DFT results

r2SCAN predicts that a slab model of the (001) surface of Ni$_{5}$SnAs$_{2}$ (approximately 11 Å thick, indexed in the ordered unit cell, with Bi on the outermost As sites) has a workfunction of 4.23 eV.
optB88-vdW predicts that YAuAgAl (F-43m) has a density of electronic states g(E) within roughly 0.2 eV on either side of the Fermi level of 0.394 states/eV per atom and an average electron speed at the Fermi level of 6.873 10⁵ m/s.